Computed values

antipolar orthorhombic (Pbca) HfO2 with Ce on 12.5% of the cation sites, with the dopants filling adjacent cation planes in turn, normal to the polar phase's a axis, σ = 0, Hf₂₈Ce₄O₆₄ supercell by LDA (remark: not checked against measurements) → computed energy gap (counting any defect levels) 2.10 eV
silicon-doped HfO₂, antipolar orthorhombic phase (Pbca), dopant concentration 6.25% of cation sites, in-plane lattice fixed to the polar phase's (001) plane at +2% biaxial strain, most stable orientation of this phase, one Hf₃₀Si₂O₆₄ special quasirandom structure by LDA (remark: not checked against measurements) → computed energy gap (counting any defect levels) 3.80 eV